## ZnNi2Nb (Fm-3m, #225)
Meep, on r²SCAN results
wire-grid extinction ratio at 365 nm: 42.7 dB

## BiAl2Sb (I-42d, #122)
Meep, on r²SCAN+rVV10 with the gap of HSE06 results
wire-grid extinction ratio at 365 nm: 37.3 dB
wire-grid transmittance at 365 nm: 55 %

## Sn3InSb (Imm2, #44)
Meep, on r²SCAN results
wire-grid extinction ratio at 365 nm: 46.1 dB
wire-grid transmittance at 365 nm: 61 %

## CuBiSe2 (Pnma, #62)
Meep, on r²SCAN with the gap of HSE06 results
wire-grid extinction ratio at 365 nm: 30.7 dB
wire-grid transmittance at 365 nm: 65 %

## distrontium rhodate (Sr2RhO4) (I4_1/acd, #142)
Meep, on r²SCAN results
wire-grid extinction ratio at 365 nm: 7.5 dB
wire-grid transmittance at 365 nm: 74 %

## Y3LaSb4 (Pm-3m, #221)
Meep, on r²SCAN results
wire-grid extinction ratio at 365 nm: 27.6 dB
wire-grid transmittance at 365 nm: 66 %

## CdHgAsP3 (C2, #5)
Meep, on r²SCAN+rVV10 with the gap of HSE06 results
wire-grid extinction ratio at 365 nm: 47.4 dB
wire-grid transmittance at 365 nm: 60 %

## MgV6O15 (Cm)
Meep, on r²SCAN results
wire-grid extinction ratio at 365 nm: 7.5 dB
wire-grid transmittance at 365 nm: 83 %

## Ag3Sn2Si3P6 (I-43m)
Meep, on r²SCAN with the gap of HSE06 results
wire-grid extinction ratio at 365 nm: 64.2 dB
wire-grid transmittance at 365 nm: 58 %

## Mo3TiN4 (P-6m2, #187)
Meep, on r²SCAN results
remark: a lower bound
wire-grid extinction ratio at 365 nm: 67.6 dB

## Ru3ZrSc2 (Cmmm, #65)
Meep, on r²SCAN results
wire-grid extinction ratio at 365 nm: 51.7 dB
wire-grid transmittance at 365 nm: 60 %

## AlMo3Ge4Si (C2, #5)
Meep, on r²SCAN results
wire-grid extinction ratio at 365 nm: 62.4 dB
wire-grid transmittance at 365 nm: 58 %

## VRh11O18 (P3, #143)
Meep, on r²SCAN+U with the gap of HSE06 results
wire-grid extinction ratio at 365 nm: 34.3 dB
wire-grid transmittance at 365 nm: 59 %

## Rh4ZrSc3AsTe3 (P-43m, #215), gap: HSE06, wavelength: 365, period: 100, width: 30, height: 150
Meep, on r²SCAN with the gap of HSE06 results
wire-grid extinction ratio at 365 nm: 40.1 dB
wire-grid transmittance at 365 nm: 62 %

## ScAgSn (F-43m), gap: HSE06, wavelength: 365, period: 100, width: 30, height: 150
Meep, on r²SCAN results
wire-grid extinction ratio at 365 nm: 31.3 dB
wire-grid transmittance at 365 nm: 65 %

## 3R-molybdenum sulfide selenide (R3m, #160)
Meep, on r²SCAN with the gap of HSE06 results
wire-grid extinction ratio at 365 nm: 51.8 dB
wire-grid transmittance at 365 nm: 59 %